First-principles data

Ti2N (P42/mnm), interstitial C, another low site, C takes a site of N and pushes that atom out, C next to 6 Ti and 1 N, host N displaced off the lattice sites, 0.13 Å from the nearest ideal N site; r²SCAN (remark: rough, from a coarse k-mesh); relaxation volume: 4.3 Å³
gaseous (tert-butylimido)tris(ethylmethylamido)tantalum (Ta(NtBu)(NEtMe)3), C atom (bonded to 3 H and C; C-C 1.53 Å; one of 3 alike), free molecule; HSE06 ΔSCF on r²SCAN+rVV10 geometries (remark: its lab check passed, but lacked some of these elements); core-level C 1s binding energy (from the vacuum level, calibrated to one measured line): 289.72 eV; core-level C 1s binding-energy shift (relative to C bonded to 4 H in gaseous CH4): -1.12 eV
gaseous WS⁺, quartet, cation of: tungsten monosulfide; ωB97X-D3(BJ); W-S distance: 2.035 Å
gas-phase dissociation SiCl(NMe2)⁺ → SiCl⁺ + NMe2; ωB97M-V//ωB97X-D3(BJ) (remark: not checked against measurements); dissociation energy at 0 K: 2.55 eV
indium gallium zinc oxide (P2/m, monoclinic), H–O complex (H_{i}–O_{i}), cation-ordered structure, total magnetic moment 1 μB for q = 0 and 0 μB for q = -1; r²SCAN (remark: one charge is never the lowest (negative U); such energies were too low in their lab check); vertical photoionization energy (electron release from charge -1): 1.71 eV; vertical emission energy if radiative (hole capture at charge -1): 0.08 eV; vertical photoionization energy (hole release from charge 0): 1.79 eV
the reaction MoO(OH)Br2* + H* → MoOBr2* + H2O* on Mo/N-terminated β-Mo2N(001); harmonic transition-state theory on optB88-vdW//rev-vdW-DF2 (remark: the same calculation in rev-vdW-DF2 missed its lab check on barriers; the saddle is only one stage's, and another may be higher; DFT didn't follow the whole path); log10 of the forward rate constant in s⁻¹ (200 °C, per site at unit coverages): -7.5; log10 of the forward rate constant in s⁻¹ (300 °C, per site at unit coverages): -3.8; log10 of the forward rate constant in s⁻¹ (400 °C, per site at unit coverages): -1.2; log10 of the backward rate constant in s⁻¹ (300 °C, per site at unit coverages): 9.2
Si in place of one Ru atom 2.2 Å below the Ru/Si-terminated CsCl-type RuSi(110) surface; rev-vdW-DF2 (remark: this method missed its lab check on pure metals; metastable, as a structure with a displaced host atom lies lower); substitution energy (Si taken from solid Si, Ru returned to solid Ru): 2.46 eV; segregation energy (from the like site 4.2 Å deep, negative if this site is favored): -0.92 eV
bare TiN (100) substrate, C atom (bonded to 3 H and C; one of 4 alike) of intact adsorbed SiH3(NiPr2), adsorbed at an areal density of 0.86/nm²; RPBE ΔSCF on r²SCAN+rVV10 geometries (remark: not checked against measurements; the hole is probably overscreened in this small cell; a charge-transfer final state, so the main line may lie higher); core-level C 1s binding-energy shift (relative to C bonded to 3 H and C in gaseous SiH3(NiPr2), after adding the adsorbate-free surface's work function): -1.56 eV
amorphous In-Ga-Zn oxide (In:Ga:Zn = 1:1:2), In atom (bonded to 5 O; 3.79 Å from the defect) at interstitial H (charge +1; as a hydroxyl; nearest metals In at 2.5 Å, In at 2.6 Å, Zn at 2.7 Å, In at 2.8 Å and Zn at 2.8 Å); r²SCAN (remark: such values missed their lab check, which had only other elements; a learned potential made the glass); quadrupole coupling C_Q of ¹¹⁵In: 99 MHz; field-gradient asymmetry η: 0.82
alpha-quartz SiO2 (P3221), As on Si's site next to B on Si's site, charge 0, atom: B with 4 O at 1.42 to 1.71 Å, part of the defect; r²SCAN ΔSCF (remark: such values missed their lab check, which had only other elements); core-level B 1s binding-energy shift (relative to B on Si's site at charge -1): 1.33 eV; initial-state part of the B 1s shift (relative to B on Si's site at charge -1): 1.43 eV; final-state (screening) part of the B 1s shift (relative to B on Si's site at charge -1): -0.10 eV
V_O with added S near the a-Al2O3/a-InGaZnO4 interface, a-InGaZnO4 side of interface 2, d = 0.7 Å; r²SCAN (remark: one site in one model; shallow levels aren't counted; includes a wider rearrangement of the stack); stable charge with the Fermi level at the VBM of amorphous InGaZnO4: 4 e; stable charge with the Fermi level at the CBM of amorphous InGaZnO4: 0.00 e
gas-phase reaction W(vtms)(CO)5 → W(CO)5 + SiMe3(vinyl), vtms: vinyltrimethylsilane; PBE0-D3(BJ); shortest W-C distance to the leaving ligand in the reactant: 2.402 Å; longest W-C distance to the leaving ligand in the reactant: 2.430 Å; total Wiberg-Mayer bond order to the leaving ligand: 0.62; Bader charge on the leaving ligand in the reactant: -0.09 e; electronic dissociation energy to unrelaxed fragments: 195 kJ/mol
bare RuAl (110) substrate, F atom (bonded to Mo) of intact adsorbed MoF6, adsorbed at an areal density of 1.00/nm²; PBEsol ΔSCF on r²SCAN+rVV10 geometries (remark: not checked against measurements; partly dissociated, with a bond stretched by over 18%; at best metastable, as a reacted form is lower); core-level F 1s binding-energy shift (relative to F bonded to Mo in gaseous MoF6, after adding the adsorbate-free surface's work function): -5.07 eV
indium gallium oxide (amorphous, 1 In per 2 Ga), Ga atom (bonded to 4 O; 3.59 Å from the defect) at an O vacancy holding two H (charge +2; as one H on metal and a hydroxyl; the missing O was bonded to 4 Ga; nearest metals Ga at 1.8 Å, Ga at 2.0 Å, Ga at 2.2 Å, Ga at 2.2 Å and Ga at 3.3 Å); HSE06 on r²SCAN geometries (remark: such values missed their lab check; a learned potential made the glass); quadrupole coupling C_Q of ⁷¹Ga: -15.1 MHz
the gas-phase dissociation Si3H8 → Si2H5 + SiH3; r²SCAN-D4//ωB97X-D3(BJ) (remark: not checked against measurements); bond dissociation energy at 0 K: 2.96 eV
aqueous conversion of [Co(C2H3O2)(H2O)5]⁺ (octahedral, quartet, ligand bound by 1 carboxyl O) to [Co(C2H3O2)(H2O)4]⁺ (octahedral, quartet, ligand bound by 2 carboxyl O), balanced by liquid water; ligand, in any protonation state: acetate; r²SCAN-D4/SMD//B3LYP-D4 with no outer waters (remark: not checked against measurements); standard Gibbs energy change at 25 °C: 2.9 kJ/mol